TaWCN (space group P-6m2)
functional: PET-OMAD-S (machine-learned potential)
lowest optical phonon at the zone centre (negative if imaginary): 96.13 cm⁻¹

ordered Cd₀.₂₅Hg₀.₁₂₅Zn₀.₆₂₅S (space group Cm)
functional: r2SCAN+SOC
remark: doubtful: it includes the strain energy of another functional's geometry
formation energy: -0.84 eV/atom

zinc germanium nitride (space group R3m), neutral Ge on the Zn site, relative to the pure elements, supercell of 28 atoms
functional: LAK
remark: doubtful: it includes the strain energy of another functional's geometry
formation energy: 2.09 eV

SrPd2Al (space group Pmmn), (010) surface, 13.7 Å film
functional: MACE-MPA-0 (machine-learned potential)
surface energy: 0.97 J/m2

PdAsS (space group P213), (001) surface, 11.8 Å film
functional: WC
ionization potential: 5.10 eV

MgCdZnSe₃ (space group Imm2)
functional: DFT-LDA
volume: 25.1 Å³/atom

W₂SO₅ (space group P4mm)
functional: HSE
volume: 19.0 Å³/atom

monoclinic barium bismuthate (space group C2/m)
functional: optB86b-vdW
computed gap between filled and empty levels: 0.147 eV